At the TASK on r2SCAN geometries level, InGaZnO4 (R3m) with Nb on 4% of the Ga sites (4.9×10²⁰ cm⁻³) (crystal with Ga and Zn in separate layers, periodic array of neutral dopants, at the undoped r2SCAN lattice, site symmetry m, no spin-orbit coupling) (remark: not checked against measurements) shows a lowest Nb d-level centroid in the CB, E − E$_{VBM}$ of 3.76 eV, a lower edge of the lowest Nb d band in the conduction band relative to the VBM of 3.74 eV, a lowest Nb d conduction-band resonance, upper edge above the VBM of 3.77 eV, a lowest CB Nb d level occupation of 7 % and a PDOS weight on Nb of the lowest Nb-d conduction-band level of 71 %.